DFT results

* barium zirconium borate (BaZr(BO3)2) in R-3: DD-r2SCANH with spin-orbit coupling DD-r2SCANH minimum direct gap minus fundamental gap 0.00 eV
* potassium sodium barium antimonide (K2Na2BaSb2) in R-3m: r2SCAN meta-GGA net magnetic moment μ 0.00 μB/atom
* Si2H in R-3m: HSE06+D3 net magnetic moment μ 0.00 μB/atom
* orthorhombic antimony trisulfide: r2SCAN+rVV10 theoretical density 4.31 g/cc, decomposition energy ΔEd (compound minus competing phases) 28 meV per atom, cohesive energy 3.26 eV atom⁻¹ [lab value: density = 4.6 g/cm³ (black, 298 K), cohesive energy = 3.12 eV per atom (heats of formation)]
* RaPoO3 in R3c: r2SCAN, averaged at 300 K mean hole effective mass mh* 0.60 m0
* barium palladium silicide (BaPdSi3) in I4mm: DFT (PBEsol) Allen–Dynes logarithmic average frequency 20.7 meV, London penetration depth λL in the clean limit 49 nm, intrinsic coherence length ξ0 546 nm, superconducting gap variation over the Fermi surface 46 %, λep⟨(ħω)²⟩ 306 meV²
* ZrBr2 in P63/mmc: rev-vdW-DF2 V/N 24.8 Å^3/atom
* barium indium oxide (BaInO3) in Pm-3m: r2SCAN meta-GGA theoretical bandgap energy 0.00 eV
* cesium calcium tin oxide (Cs2CaSnO4) in P2_1/m, temperature: 300: Boltzmann equation in PET-MAD, on a structure that the potential relaxed and DFT didn't mean LTC at 300 K (phonon Boltzmann equation, machine-learned force field) 1.10 W/m-K, κph at 300 K along the most thermally conductive direction, from the BTE using a machine learning potential (MLP) 1.21 W/m-K, Boltzmann-transport lattice thermal conductivity κl along the poorest-conducting direction at 300 K from a machine-learned force field 0.90 W/m-K, ratio of κL along the most conductive direction to that along the least conductive at 300 K (Boltzmann transport, ML interatomic potential) 1.34, average lattice thermal conductivity without isotope scattering at 300 K from the Boltzmann transport equation with a machine-learned interatomic potential 1.10 W/m-K, average phonon broadening relative to mode frequency at 300 K from the BTE with a machine-learning force field 4.6 %
* strontium orthoborate (Sr3(BO3)2) in R-3c: r2SCAN+rVV10 with independent particles and HSE06's gap, where absorption reaches 1 per μm (remark: 0.67 eV above the gap) photon energy at which the absorption coefficient reaches 1 μm⁻¹ 7.08 eV
* barium silver germanide (Ba2Ag3Ge5) in P-4m2: PBEsol, at 300 K with vibrations atomic volume at 300 K with phonon contributions (PBEsol) 22.65 Å^3/atom
* potassium copper gold sulfide (KCu4AuS2) in P4/mmm: r2SCAN meta-GGA V/N 18.4 Å^3/atom
* GaGeSbO6 in P312: HSE06 hybrid DFT theoretical minimum direct band gap 3.50 eV, theoretical density 6.51 g/cc
* CsSmSe2 in R-3m: r2SCAN+rVV10 (remark: 4f moments left out) net magnetic moment μ 0.00 μB/atom
* MoCrB in Fmmm: DFT (PBEsol) net magnetic moment μ 0.00 μB/atom
* K3BN2 in Pnnm: an independent-particle absorption spectrum (r2SCAN+rVV10, shifted to HSE06's gap) (remark: by direct transitions alone, 0.81 eV above the indirect gap) photon energy at which the absorption coefficient reaches 1 μm⁻¹ 3.79 eV